Computed values

According to DFT-LDA, a sheet of NbS2 (space group R-3m) (4 layers) has a workfunction of 5.59 eV.
According to GGA-PBEsol, the (11-20) surface of β-MoB2 (space group R-3m) (9.1 Å film) has a workfunction of 4.84 eV.